Computed values

Task: estimate the r²SCAN+rVV10 result for polar orthorhombic (Pca21) ZrO2 with Al on 6.25% of the cation sites and compensating vacancies on 1.56% of the O sites ((111) film at 0% biaxial strain, one quasi-random Zr30Al2O63 cell).
Answer: effective coordination number of Al 4.9, mean bond length of Al 1.891 Å, effective coordination number of Zr 6.5, mean bond length of Zr 2.136 Å, effective coordination number of O 3.2 and mean bond length of O 2.117 Å

Task: estimate the scalar-relativistic LDA result for an isolated pair of neutral Li and Sc atoms (lowest electronic state found, relative to the separate atoms) (remark: not checked against measurements).
Answer: interaction energy (0.3 Å apart) 678.5 eV, interaction energy (0.35 Å apart) 470.6 eV, interaction energy (0.4 Å apart) 335.6 eV, interaction energy (0.45 Å apart) 246.2 eV, interaction energy (0.5 Å apart) 185.9 eV and interaction energy (0.6 Å apart) 113.8 eV

Q: What does PBEsol (partly with r²SCAN force constants) + T-matrix and Boltzmann transport give for a vacancy on Zn's site in wurtzite ZnO (defects of charge -2, no scattering by free electrons or holes, mean over crystal directions) (remark: the same calculation in r2SCAN missed its lab check on dopants that give free carriers; the defect's scattering is probably a little low; a lower structure may have been missed; this charge state may not be the stable one; rough, as an atom is too loosely held to be harmonic)?
A: The lattice thermal conductivity at 300 K (1e17 defects/cm³) is 46.3 W/(m K), the lattice thermal conductivity at 300 K (1e18 defects/cm³) is 45.4 W/(m K), the lattice thermal conductivity at 300 K (1e19 defects/cm³) is 39.5 W/(m K), the lattice thermal conductivity at 300 K (1e20 defects/cm³) is 21.4 W/(m K) and the lattice thermal conductivity at 300 K (1e21 defects/cm³) is 6.70 W/(m K).

Q: What does r²SCAN on r²SCAN+rVV10 geometries give for a Cl atom (bonded to Al) of intact adsorbed AlCl3 on bare Si(100), with buckled dimers (p(2×2)) (coverage 0.85 per nm²)?
A: The Bader charge of Cl (ground state) is -0.79 e, the Bader charge of Cl (with the core hole, counting its charge) is 0.02 e and the adsorbate's gain of Bader electrons with the core hole (which overstates the charge transfer) is 0.36.

Task: estimate the scalar-relativistic LDA result for an isolated pair of neutral Cr and Ta atoms (lowest electronic state found, relative to the separate atoms) (remark: not checked against measurements).
Answer: interaction energy (0.3 Å apart) 9680.7 eV, interaction energy (0.35 Å apart) 6436.2 eV, interaction energy (0.4 Å apart) 4367.0 eV, interaction energy (0.45 Å apart) 3030.9 eV, interaction energy (0.5 Å apart) 2159.1 eV and interaction energy (0.6 Å apart) 1162.6 eV

Q: What does PBE0-D3(BJ)/SMD//B3LYP-D4 give for the breaking of the germanium–silicon bond of Ge(OSiH3)2(SiH3)-SiH3, a cluster mimicking SiGe covered by its native oxide, by the OH⁻ ion in water (associative pathway, 3 additional explicit waters, etchant concentration 1 mol/L) (remark: this method missed its lab check; no saddle was found, so a constrained structure stands in for it)?
A: The Gibbs energy of the second transition state relative to the separated reactants (Ge-Si breaks, 25 °C) is 74.6 kJ/mol.

Task: estimate the DFT (PBEsol) result for a coherent rutile TiO2/ZrO2 multilayer with periodic (001) stacking (5 and 1 cation planes in turn, stress-free, space group Cmcm, the ideal rutile cell's axes a ≤ b, single domain at 0 K and fixed strain) (remark: the same calculation in r2SCAN+rVV10 missed its lab check; the rutile cell can't hold a distortion that may lower it; a very soft mode makes the permittivity uncertain normal to the layers; functionals disagree over twofold along one direction; undoped rutile TiO2 comes out much too soft).
Answer: lowest principal static permittivity 55.5, middle principal static permittivity 165 and highest principal static permittivity 1590

Task: estimate the r2SCAN meta-GGA result for interstitial Ag in monoclinic HfO2 in P21/c (net spin 0 μB at charge +1 and 1 μB at charge 0) (remark: one charge is never the lowest (negative U)).
Answer: mass-weighted displacement ΔQ between the charge states (+1/0) 2.62 amu^½ Å and largest displacement of an atom between the charge states (+1/0) 0.16 Å